{"compound": "AlBAs2", "space_group": "P-4m2", "method": "PBEsol on HSE06 bands+SOC", "remark": "doubtful", "μ_h along c at room temperature [cm² V⁻¹ s⁻¹]": 758.5, "average hole mobility perpendicular to the stress at room temperature [cm² V⁻¹ s⁻¹]": 816.4}
{"compound": "B2AsSb", "space_group": "P-4m2", "method": "PBEsol on HSE06 bands+SOC", "remark": "doubtful", "μ_h along c at room temperature [cm² V⁻¹ s⁻¹]": 2821, "mean mobility of holes parallel to the strained plane at room temperature [cm² V⁻¹ s⁻¹]": 2789, "p-type carrier mobility at room temperature, perpendicular to the plane of applied strain [cm² V⁻¹ s⁻¹]": 2756}